At the ωB97X-D3(BJ) level, gaseous Ni(OH)(Me-amd) (name: (N,N'-dimethylacetamidinato)(hydroxo)nickel) shows a d(Ni–O) of 1.770 Å, a minimum Ni–N distance between central atom and ligand of 1.913 Å, a longest centre–ligand distance r_max(Ni–N) of 2.074 Å, a θ(N–Ni–N) of 67 °, a smallest angle subtended at nickel by its nitrogen and oxygen neighbours of 122 ° and a widest angle at nickel between Ni–N and Ni–O bonds of 171 °.
At the ωB97X-D3(BJ) level, gaseous NiO2⁻ (quartet, anion of: nickel dioxide) (remark: a ground state's spin is unsure) shows a Ni–O interatomic distance (central atom to ligand) of 1.649 Å and a θ(O–Ni–O) of 180 °.
At the ωB97X-D3(BJ) level, NiCl2 + CH3OH → Ni(CH3O)Cl + HCl (gas-phase protonolysis) shows a Ni-O distance (new bond, first product) of 1.70 Å, a Mayer bond order (MBO) of the newly formed Ni–O bond in the first product of 1.08, a Hirshfeld charge q(Ni) in the first product of 0.40 e, a r_H–Cl (new bond in product 2) of 1.28 Å and a MBO of the newly formed H–Cl bond in product 2 of 0.99.
At the ωB97X-D3(BJ) level, gaseous Ni(OAc)⁺ (triplet, cation of: (acetato)nickel) shows a Ni–O interatomic distance (central atom to ligand) of 1.907 Å and a θ(O–Ni–O) of 69 °.
At the ωB97X-D3(BJ) level, the gas-phase silylation Ni(acac)2 + SiH4 → Ni(SiH3)(acac) + Hacac (Hacac: acetylacetone (enol), acac: acetylacetonate) (remark: a ground state's spin is unsure) shows a first reactant's reacting Ni–O bond length of 1.93 Å, a Mayer's bond order for the reacting nickel-oxygen bond in the first-listed reactant of 1.03 and a Hirshfeld partial charge on the Ni atom of the first reactant of 0.42 e.